[PBE0-D3(BJ) on r2SCAN+rVV10 geometries] phosphosilicate glass with one P to eight Si (modelled as Si32P4O74), one Kr atom (remark: not checked against measurements; the glass is a bond-switching model; in some cells the gas only turns or shifts at the saddle, or counted from a lower form of the glass): median permeation barrier over 5 cells (highest point on the lowest-barrier path through the glass, relative to the free gas) = 1.54 eV, energy barrier for diffusion along the easiest path through the glass (highest point minus lowest-energy site, median of 5 supercells) = 1.72 eV
[rev-vdW-DF2] NH(ads) on Rh(111), slab cell with a surface area of 1.01 nm²: Φ at 15.9 adsorbates per nm² = 1.84 eV, average Bader charge per adsorbate at a coverage of 15.9 nm⁻² = -0.53 e
[ωB97M(2) with measured sublimation enthalpies and rev-vdW-DF2's formation energy of the solid] reaction Sc(acac)3(g) + 3 [Al(N(CH3)2)3]2(g) → Al3Sc(s) + 3 Al(N(CH3)2)2(acac)(g) + 12 CH3NCH2(g) + 6 H2(g), acac: acetylacetonate (remark: the same calculation in ωB97M-V missed its lab check): ΔH_rxn(298 K) = 21.51 eV
[rev-vdW-DF2] SiCl4 on Si-terminated tetragonal MoSi2(112) (remark: this method missed its lab check on binding energies): ΔG_ads (harmonic approximation, 200 °C, 10 Pa) = 0.77 eV, ΔG_ads (harmonic approximation, 300 °C, 10 Pa) = 1.00 eV, ΔG_ads (harmonic approximation, 400 °C, 10 Pa) = 1.22 eV
[transition-state theory on HSE06-D3(BJ)//r2SCAN+rVV10] amorphous SiO2 with 4.1 OH/nm², reaction O-[C3H9Si]* + MoO2Cl2 → O-MoO2Cl* + [C3H9Si]Cl at a full inhibitor layer of (diethylamino)trimethylsilane (bound by SiMe3(NEt2) + H* → SiC3H9* + C4H11N; 2.8 per nm²), less one molecule per cell,, 1.45 nm² supercell, gas pressure 10 Pa (remark: not checked against measurements; one patch of a glass that a learned potential made; the slab has a lower form; with estimated vibrations): base-10 logarithm of the per-site net rate in s⁻¹ at 250 °C, assuming no competing reactions = -9.8, base-10 logarithm of the per-site net rate in s⁻¹ at 400 °C, assuming no competing reactions = -7.7, base-10 logarithm of the per-site net rate in s⁻¹ at 550 °C, assuming no competing reactions = -6.3
[ωB97M-V//ωB97X-D3(BJ)] the gas-phase ion-pair formation e⁻ + Ir(PH3) → Ir⁻ + PH3⁺ + e⁻ (remark: not checked against measurements): 0 K thermochemical threshold energy = 10.40 eV
[DFT-r2SCAN] ZnO (zinc monoxide), substitutional Sn on the Zn site, net charge +2 e: Sn off-site displacement Δr = 0.04 angstrom
[DFT-r2SCAN] amorphous InZnO_x (In/Zn = 1/2), In atom (bonded to 5 O at 2.10 to 2.30 Å), quenched, defect-free, sample ID 1 (remark: such values missed their lab check, which had only other elements; a learned potential made the glass): ¹¹⁵In nuclear quadrupole coupling constant (C_Q) = -250 MHz, asymmetry ηQ of the quadrupole coupling tensor = 0.28
[HSE06 on r2SCAN geometries] InGaZnO4 in the amorphous phase, In atom (bonded to 5 O; 3.59 Å from the defect) at interstitial H (charge -1; as H on metal; nearest metals Zn at 1.7 Å, In at 1.9 Å, Zn at 2.6 Å, Zn at 3.4 Å and Ga at 3.4 Å) (remark: such values missed their lab check, which had only other elements; a learned potential made the glass; usually not the lowest form at this charge): ¹¹⁵In nuclear quadrupole coupling constant (C_Q) = 122 MHz
[transition-state theory on RPBE//r2SCAN+rVV10] (11-20)-oriented α-AlF3, ligand transfer F* + Al(CH3)3 → CH3* + AlF(CH3)2, which hands CH3 to a top Al atom (originally bonded to 5 F), 1.39 nm² slab cell (remark: r2SCAN+rVV10 missed its lab check on barriers; a higher saddle may lie on the way; the products lie above the transition state): log10 of the rate coefficient in s⁻¹ for crossing the activation barrier from the adsorbed state, 150 °C = 11.7, log10 of the rate coefficient in s⁻¹ for crossing the activation barrier from the adsorbed state, 250 °C = 12.0, log10 of the rate coefficient in s⁻¹ for crossing the activation barrier from the adsorbed state, 350 °C = 12.2
[ωB97M-V//ωB97X-D3(BJ)] I⁺ elimination from SiHFI2⁺ in vacuum to yield SiHFI (remark: not checked against measurements): dissociation energy D_0 = 3.93 eV
[r2SCAN+rVV10] M-phase (P21/c) HfO2 (011) film with 8 layers of metal ions and vacuum on both sides, 1 × (O → NH) per face per cell, cell area 37 Å² (remark: not checked against measurements): surface energy (mean of both faces, relative to the crystal and free NH3 and H2O at 0 K) = 2.40 J/m^2, energy measured from bulk monoclinic (P21/c) and reservoirs of free NH3 and H2O at 0 K = 698.9 meV per cation, reaction energy relative to the bare film per O replaced by NH, with NH3 consumed and H2O released (negative if favorable) = 0.976 eV